We ran HSE06 ΔSCF on r2SCAN+rVV10 geometries on a surface O atom (bonded to H, and to C of the adsorbate; accepting an H bond from O, donating an H bond to O; 1.4 Å above the adsorbate-free surface's top heavy atom) beside reacted butanal (turned into C4H9O2 (with OH from the slab, on Ti)) on hydroxylated anatase TiO2(001), with 4.7 terminal OH per nm² (coverage 0.78 per nm²) (remark: the real surface's full reconstruction is left out; other products may be lower) and found that its EB(O 1s) (adsorbate-free surface E_vac = 0, calibrated to one experimental line) is 538.38 eV and its O 1s binding energy shift relative to the substrate peak is 2.62 eV.
We ran HSE06 ΔSCF on r2SCAN+rVV10 geometries on an O atom (bonded to C and Si, and to Hf of the surface) of intact adsorbed SiMe3(OMe) on clean (-111)-oriented monoclinic HfO2 surface (coverage 0.76 per nm²) (remark: its lab check passed, but had no case like this) and found that its EB(O 1s) (adsorbate-free surface E_vac = 0, calibrated to one experimental line) is 538.27 eV and its O 1s binding energy shift relative to the substrate peak is 2.78 eV.
We ran r2SCAN ΔSCF on r2SCAN+rVV10 geometries on a surface O atom (bonded to H and Si, and to Hf of the adsorbate; 0.1 Å above the adsorbate-free surface's top heavy atom) beside the adsorbed product of the step O-Hf(NEtMe)3* + HCOOH → O-Hf(NEtMe)2(O2CH)* + HNEtMe (earlier: Hf(NEtMe)4 binds at O-H and loses NEtMe as HNEtMe) on SiO2(101) (α-cristobalite, single SiOH: 4.9 nm⁻²) (coverage 0.61 per nm²) (remark: its lab check passed, but had no case like this; the product may have lower forms) and found that its EB(O 1s) (adsorbate-free surface E_vac = 0, calibrated to one experimental line) is 539.59 eV, its O 1s binding energy shift relative to the substrate peak is 1.61 eV, its initial-state term of ΔEB(O 1s) relative to the substrate line is 1.33 eV and its screening component of the substrate-referenced oxygen 1s binding-energy shift is 0.28 eV.